Ge1 Pt1 Se1 in Pca2₁, element: Ge | PBEsol, harmonic | root-mean-square displacement of Ge along one axis at 298 K by PBEsol: 0.067 Å
B1 Ge1 Y1 in I4₁md, element: Ge | PBEsol, harmonic | root-mean-square displacement of Ge along one axis at 298 K by PBEsol: 0.062 Å